When Zr3Co6AlIn2 (Immm) is calculated with HSE06, the density of states within about 0.4 eV of the Fermi level is 0.383 states/eV per atom, the spin polarisation near the Fermi level is -35.71 % and the largest spin moment on one atom is 1.861 μB.
When rock-salt scandium monoselenide (Fm-3m) (+1% (001) biaxial strain) is calculated with PBEsol, the lowest optical phonon at the zone centre (negative if imaginary) is 230.4 cm⁻¹.
When Rb2VMnF6 (Fm-3m) is calculated with HSE06 (remark: without LO-TO splitting), the highest zone-center phonon frequency is 491 cm-1.
We ran PET-MAD-S 1.6+D3(BJ) (machine-learned potential) on Cu2C4N2H4IBr (P1) and found that its volume is 14.1 Å³/atom.